Simulation summary

Task: estimate the r2SCAN on HSE06 geometries result for W on Hf's site next to interstitial H in HfZrO4 (space group Pc) (polar orthorhombic phase, Hf and Zr in alternate (001) planes, charge -2, spin 1/2, about C1 symmetry, nucleus: H with 1 W at 1.71 Å, 1 Zr at 2.16 Å and 1 Hf at 2.21 Å, part of the defect, 1.71 Å from the atom with the most spin).
Answer: ¹H Fermi contact coupling -32.6 MHz, T(¹H) (A∥ = A_iso + 2T) 10.1 MHz and site spin magnetisation (Voronoi-cell integration) 0.030 electrons

Task: estimate the HSE result for Sr on La's site next to interstitial H in hexagonal La2O3 (space group P-3m1) (charge -1, spin 1/2, about Cs symmetry, nucleus: H with 6 O at 2.46 to 2.53 Å, 5 La at 2.70 to 2.79 Å and 1 Sr at 2.71 Å, part of the defect and with the most spin) (remark: this charge is never the stable one).
Answer: ¹H Fermi contact coupling 1157 MHz, T(¹H) (A∥ = A_iso + 2T) 2.37 MHz, site spin magnetisation (Voronoi-cell integration) 0.658 electrons and s-projected spin magnetization within the atom's PAW sphere 0.310 electrons

Q: What does PBEsol on HSE06 geometries give for Nb on Hf's site next to interstitial H in monoclinic HfO2 (space group P21/c) (charge +1, spin 1/2, about C1 symmetry, nucleus: H with 1 O at 0.98 Å and 1 Nb at 2.33 Å, part of the defect, 2.33 Å from the atom with the most spin)?
A: The ¹H Fermi contact coupling is 17.0 MHz, the T(¹H) (A∥ = A_iso + 2T) is 5.02 MHz and the site spin magnetisation (Voronoi-cell integration) is 0.020 electrons.

Task: estimate the PBEsol on HSE06 geometries result for the H-Al pair (H_i–Al_Si) in HfSiO4 (space group I4_1/amd) (charge -1, spin 1/2, about C1 symmetry, nucleus: H with 4 O at 1.90 to 2.13 Å, 1 Al at 1.93 Å and 1 Si at 1.95 Å, part of the defect and with the most spin) (remark: this charge is never the stable one).
Answer: ¹H Fermi contact coupling 1074 MHz, T(¹H) (A∥ = A_iso + 2T) -5.83 MHz and site spin magnetisation (Voronoi-cell integration) 0.548 electrons